DFT results

NbB2 on BeTe(110) was studied in r2SCAN with HSE06 band edges (remark: this method failed a lab check: a barrier's change between two contacts on one III–V crystal; this method failed a lab check: a barrier's change between two nitrides or other such compounds on Si or Ge), where its electron barrier height equals 1.57 eV and its hole barrier height equals 0.839 eV.